Nb2CSi [R-3m], external pressure of 15 GPa
functional: PBE
change in volume: -6.678 %

PdNi3SiGe3 [Pm], +3.38% shear strain between [001] and [010]
functional: PBEsol
mean distance to the nearest neighbour: 2.340 Å
shortest distance from Pd to its first shell of neighbours: 2.421 Å
longest distance from Pd to its first shell of neighbours: 2.907 Å

Cd8Se2Te3S3 [Pm]
functional: r2SCAN
remark: doubtful: it includes the strain energy of another functional's geometry
formation energy: -0.66 eV per atom

La3Cs3Si2Cl4 [Cc]
functional: HSE06@PBE
calculated band gap: 1.29 eV

TiTa5C6 [Cmmm], under uniaxial strain of -0.75% in the [100] direction
functional: PBEsol
lattice constant a: 4.389 Å
lattice constant c: 4.429 Å
density: 13.21 g/cm³
mean distance to the nearest neighbour: 2.188 Å
mean transverse strain: 0.124 %

MgI2, 2D sheet
functional: PBE
lowest optical phonon at the zone centre (negative if imaginary): 60.90 cm⁻¹

Pb2TiSnO6 [Pmm2]
functional: SevenNet-l3i5 (machine-learned potential)
remark: without LO-TO splitting
highest zone-center phonon: 669 cm⁻¹

Bi2Ba2O5 [P21/c], (001)-plane biaxial strain: +1.2%
functional: CHGNet 0.3.0 (machine-learned potential)
volume: 20.8 Å³ per atom

graphite (C) [P63/mmc], (0001)-plane biaxial strain: -0.5%
functional: HSE06
calculated band gap: 0.00 eV
observed: unstrained C (graphite, P63/mmc): band gap 0.0 eV (0 K)

ZnBeS2 [R-3m]
functional: SevenNet-0 (machine-learned potential)
remark: without LO-TO splitting
highest zone-center phonon: 450 cm⁻¹

NiFe [R-3m]
functional: r2SCAN
density of states within about 0.2 eV of the Fermi level: 0.811 states/eV per atom
mean Fermi velocity: 3.905 10⁵ m/s
spin polarisation near the Fermi level: -67.10 %
largest spin moment on one atom: 2.810 μB
observed: Fe0.5Ni0.5 (alloy, Fm-3m): ordered moment 2.6 μB (for Fe, neutron diffraction and magnetometry)

AlB3N4 [Imm2], external pressure of 2 GPa
functional: GFN1-xTB (tight binding)
remark: doubtful: it relaxed to a cell whose proportions differ from the given one's by over 8%
volume: 10.3 Å³ per atom

Ga3SbS4 [I4/mmm], (001)-plane biaxial strain: -3%
functional: r2SCAN
energy relative to the unstrained cell: 17.34 meV/atom
mean in-plane stress, positive in tension: -5.075 GPa

SnCs2ClI5 [I4mm], external pressure of 2 GPa
functional: PBE
lattice constant a: 7.998 Å
lattice constant c: 11.19 Å
density: 4.895 g/cm³
mean distance to the nearest neighbour: 3.033 Å
shortest distance from Cs to its first shell of neighbours: 3.971 Å
longest distance from Cs to its first shell of neighbours: 4.007 Å

AgTi2 [I4/mmm], using the Zr2Ag cell parameters
functional: LDA
remark: doubtful: the average over energy may be far from the value at the Fermi level itself, and can even change the other way
density of states within about 0.2 eV of the Fermi level: 0.700 states/eV per atom

ZnMn2CdTe4 [Cm], (001)-plane biaxial strain: -1%
functional: PBE
largest spin moment on one atom: 4.792 μB